Simulation summary

At the MS-PBEl level, C15 TaV2 (Fd-3m, No. 227) shows a density of states within about 0.4 eV of the Fermi energy of 1.325 states/eV per atom.

At the r²SCAN level, the LaRh2NiGa4 (10-10) surface (R-3m, No. 166) (t_film = 6.0 Å) shows a mean NN distance of 2.507 Å, a height difference between the highest and lowest nuclei in the film of 5.402 Å and a minimum atomic pair distance r_min of 2.345 Å.

According to PBEsol, Ge incorporated on the Al sublattice (site 2 of 3) in InAl3P3As (P1, No. 1) (1 out of 12) has a substitution energy of 1.82 eV.

According to r²SCAN, Pb incorporated on the Si sublattice in NpNi2Si2 (I4/mmm, No. 139) (1 out of 16) has a density of states within about 0.4 eV of the Fermi energy of 0.821 states/eV per atom, a spin polarization near the Fermi level of -7.25 %, a net spin magnetisation per cell of 1.884 μ_B and a maximum atom-resolved spin moment of 3.713 μ_B.

According to rVV10, Se substituting for S (site 2 of 5) in Zr3Ti2S10 (P-1) (1 in 20) has a theoretical widest DOS gap near the Fermi level EF of 0.387 eV and a theoretical E_LUMO − E_HOMO of 0.387 eV.

At the r2SCAN+D3(BJ) level, a sheet of TaPtS2Se2 (Cm) (1 layer) shows a density of states within about 0.2 eV of the Fermi energy of 0.648 states/eV per atom.

According to r²SCAN, a neutral Sb vacancy in ZrNbSb (I4/mmm) (30-atom cell, from the pure elements) has a defect formation energy of 4.23 eV.

At the vdW-DF level, Sr3MnN3 (P63/m) shows a theoretical Eg of 0.00 eV.

At the EAM (force field) level, the TiTa2W2Mo4 (100) surface (C2/m, No. 12) (t_film = 6.4 Å) shows a surface energy σ of 2.64 J/m2.

According to HSEsol, Fe4Rh5Zn (P4/mmm, No. 123) has a total magnetic moment per atom of 1.88 μB/atom.

According to HSE06, Ba2CuSi2O7 (C2/c, No. 15) (remark: doubtful) has a theoretical widest DOS gap near the Fermi level EF of 3.657 eV.

At the PBEsol level, the (101) surface of Ti4CoBi2 (I4/mcm) (10.9 Å film) shows a surface energy σ of 1.72 J/m2.

At the WC level, YNb2Ru3 (P4/mmm, No. 123) shows a density of states within about 0.4 eV of the Fermi energy of 0.833 states/eV per atom.

According to r²SCAN, a neutral Sr interstitial in SrCaAg2 (Pmma) (32-atom cell) has a density of states within about 0.4 eV of the Fermi energy of 0.569 states/eV per atom.

At the HSE03 level, LaAuS2 (C2/m, No. 12) (remark: doubtful) shows a directionally averaged hole effective mass (harmonic mean) of 0.718 m0.

At the r²SCAN level, Hf incorporated on the Sn sublattice in Cu3Sn (P6_3/mmc, No. 194) (1 out of 6) shows a density of states within about 0.4 eV of the Fermi energy of 0.295 states/eV per atom.